Computed values

DFT-HSE06 gives Mg(Si)–C(Si) in 4H-carborundum (polytype: 4H, defect charge: +1, total spin: 3/2, sites: hexagonal Si and quasi-cubic Si, approx. defect point group: Cs) (remark: such values missed their lab check; not corrected for spin contamination; values under 150 MHz may be the supercell's) a zero-field splitting D (spin-spin part only) of 551 MHz and a size of the zero-field splitting E (spin-spin part only) of 64 MHz.